Computed values

Crystal & Space group & System & Functional & Result \\
\hline
Al$_{2}$In$_{3}$Sb$_{2}$As$_{3}$ & R3m, No. 160 & uniaxial strain ε = +2% along [1$\bar{1}$00] & r²SCAN0+SOC & atomic volume 28 A^3/atom \\
Al$_{2}$RuSc$_{3}$ & P4/mmm, No. 123 & - & DFT-r2SCAN & density of states within about 0.4 eV of the Fermi energy 0.356 states/eV per atom \\
AgSc$_{3}$Mg$_{2}$ & P4/mmm, No. 123 & - & MS0 & ΔH$_{f}$ -0.2 eV per atom \\
CrMgF$_{6}$ & R$\bar{3}$, No. 148 & - & DFT-HSE06 & calculated VBM–CBM gap 3.1 eV \\